| crystal | system | functional | remark | result |
|---|---|---|---|---|
| free-standing (011) slab of polar orthorhombic (Pca21) ZrO₂ with 8 cation layers | polar axis [001], positive face: F⁻ added, negative face: O → F, 2 each per 38 Å² | r2SCAN+rVV10 | not checked against measurements; it may have no barrier to the lower form; only metastable | change from the bulk in the spacing between cation layers 7 and 8 (counted from the polarization's positive face) -3.4 % |
| a free-standing (111) film of 8 cation layers cut from polar orthorhombic (Pca21) HfO2 | polar axis c, with 4 × (O replaced by 2 F) on each face per 45 Å² cell | r2SCAN+rVV10 | not checked against measurements | change from the bulk in the spacing between cation layers 7 and 8 (counted from the polarization's positive face) 14.6 % |
| free-standing (101) slab of polar orthorhombic (Pca21) Hf₀.₅Zr₀.₅O₂ with 8 cation layers | polar axis c, Hf and Zr in alternate planes, with 1 × (O replaced by N on the positive face and H⁺ added on the negative face) per 37 Å² cell | r2SCAN+rVV10 | not checked against measurements | change from the bulk in the spacing between cation layers 7 and 8 (counted from the polarization's positive face) -10.3 % |
| a free-standing (0001) film of 10 cation layers cut from wurtzite (P63mc) AlN | 2×2 cell, with 1 × (N³⁻ added on the positive face and N³⁻ taken off on the negative face) per 33 Å² cell | r2SCAN+rVV10 | not checked against measurements | change from the bulk in the spacing between cation layers 7 and 8 (counted from the polarization's positive face) -0.1 %; change from the bulk in the spacing between cation layers 8 and 9 (counted from the polarization's positive face) 0.0 %; change from the bulk in the spacing between cation layers 9 and 10 (counted from the polarization's positive face) -1.0 % |
| free-standing fluorite-type CeO₂ (Fm-3m) nanosheet with (110) faces and 8 cation layers | 1 H₂O adsorbed on each surface per 42 Å² cell | r2SCAN+rVV10 | not checked against measurements; sensitive to the arrangement of H | change from the bulk in the spacing between cation layers 7 and 8 (counted from the face with the higher vacuum level) -5.7 % |
| free-standing α-Al₂O₃(0001) slab (corundum, R3̄c) with 8 cation layers | top and bottom surfaces each with 2 HF added per 20 Å², Miller indices of the 4.8 × 4.8 × 13.0 Å cell | r2SCAN+rVV10 | not checked against measurements; sensitive to the arrangement of H | change from the bulk in the spacing between cation layers 7 and 8 (counted from the face with the higher vacuum level) -5.1 % |